First-principles data

[r²SCAN+rVV10] hydroxylated anatase-phase TiO₂ (001), terminal OH site density 4.7 per nm², reaction OH* + MeSO3H → O3SMe* + H2O (surface group's replacement), 1.28 nm² cell: interatomic distance of the newly created Ti-O bond in the reaction product = 2.02 Å
[r²SCAN+rVV10] hydroxylated monoclinic HfO2(-111), with 2.3 terminal OH and 2.3 bridging OH per nm², reaction O-H* + TiI4 → O-TiI3* + HI (first ligand exchange), 1.31 nm² cell: Ti–O interatomic distance for the new bond in the product structure = 1.81 Å
[r²SCAN+rVV10] α-cristobalite SiO₂(101) surface with 4.9 single silanol groups/nm², reaction O-H* + TiCp(OMe)3 → O-Ti(C5H5)(OMe)2* + MeOH (first ligand exchange), 1.63 nm² cell: Ti–O interatomic distance for the new bond in the product structure = 1.85 Å
[r²SCAN+rVV10] hydroxylated bixbyite In₂O₃(111), OH_br density = 3.4 nm⁻² (br = bridging), reaction O-H* + Ti(NMe2)4 → O-Ti(NMe2)3* + HNMe2 (first ligand exchange), 1.78 nm² cell (remark: other bonds change too): interatomic distance of the newly created Ti-O bond in the reaction product = 1.73 Å
[r²SCAN+rVV10] hydroxylated α-Al2O3(0001), with 15.3 bridging OH per nm², reaction O-H* + Ti(OEt)4 → O-Ti(OEt)3* + EtOH (first ligand exchange), 1.37 nm² cell: Ti–O interatomic distance for the new bond in the product structure = 1.82 Å
[r²SCAN+rVV10] hydroxylated m-ZrO₂(-111) slab carrying 4.5 bridging OH groups per square nanometre, reaction O-Ti(OiPr)3* + H2O → O-Ti(OH)(OiPr)2* + iPrOH (co-reactant's ligand exchange; following O-H* + Ti(OiPr)4 → O-Ti(OiPr)3* + iPrOH; the grafted Ti is bonded to two O of the surface), 1.33 nm² cell: Ti–O interatomic distance for the new bond in the product structure = 1.83 Å